{"compound": "orthorhombic La3NbO7", "space_group": "Cmcm, orthorhombic", "system": "(101) face", "method": "DFT (r2SCAN)", "remark": "the crystal distorts in a learned potential", "electron affinity at the semilocal level [eV]": 2.64, "semilocal ionization energy [eV]": 5.98}
{"compound": "tetragonal CdZr(AsO4)2", "space_group": "I-4m2, tetragonal", "system": "(100) face", "method": "r2SCAN+rVV10", "electron affinity at the semilocal level [eV]": 4.08, "semilocal ionization energy [eV]": 8.07}
{"compound": "Cu2SnSe2S", "space_group": "Cmc21", "system": "(100) surface", "method": "r2SCAN+rVV10", "electron affinity at the semilocal level [eV]": 4.77, "semilocal ionization energy [eV]": 4.83}
{"compound": "Ca2Nb2O7", "space_group": "Fd-3m", "system": "(211) surface", "method": "r2SCAN+rVV10", "remark": "a learned potential puts a cut that couldn't be used 0.31 J/m² lower; the crystal distorts in a learned potential", "electron affinity at the semilocal level [eV]": 3.20, "semilocal ionization energy [eV]": 5.18}
{"compound": "rhombohedral zinc hexafluorosilicate (ZnSiF6)", "space_group": "R-3, rhombohedral", "system": "(01-12) face", "method": "r2SCAN+rVV10", "electron affinity at the semilocal level [eV]": 3.68, "semilocal ionization energy [eV]": 10.51}
{"compound": "rhombohedral Cd4TeS3", "space_group": "R3m, rhombohedral", "system": "(11-20) face", "method": "r2SCAN+rVV10", "electron affinity at the semilocal level [eV]": 4.87, "semilocal ionization energy [eV]": 5.08}
{"compound": "rhombohedral KScO2", "space_group": "R-3m, rhombohedral", "system": "(10-14) face", "method": "r2SCAN+rVV10", "electron affinity at the semilocal level [eV]": 0.20, "semilocal ionization energy [eV]": 4.35}
{"compound": "Sr-åkermanite (strontium magnesium disilicate)", "space_group": "P-421m, tetragonal", "system": "(001) face", "method": "r2SCAN+rVV10", "electron affinity at the semilocal level [eV]": -1.72, "semilocal ionization energy [eV]": 3.49}
{"compound": "hexagonal La3AgSnS7", "space_group": "P63, hexagonal", "system": "(10-10) face", "method": "r2SCAN+rVV10", "remark": "about 0.7 eV less on a face of like energy", "electron affinity at the semilocal level [eV]": 3.61, "semilocal ionization energy [eV]": 5.99}
{"compound": "C-type scandium oxide", "system": "(111) face", "method": "DFT (r2SCAN)", "electron affinity at the semilocal level [eV]": 2.32, "semilocal ionization energy [eV]": 6.76}
{"compound": "monoclinic LaAsS4", "space_group": "P21/m, monoclinic", "system": "(001) face", "method": "r2SCAN+rVV10", "remark": "the crystal distorts in a learned potential", "electron affinity at the semilocal level [eV]": 5.05, "semilocal ionization energy [eV]": 6.64}
{"compound": "rhombohedral CdAlAsSe", "space_group": "R3m, rhombohedral", "system": "(11-20) face", "method": "r2SCAN+rVV10", "electron affinity at the semilocal level [eV]": 4.09, "semilocal ionization energy [eV]": 5.71}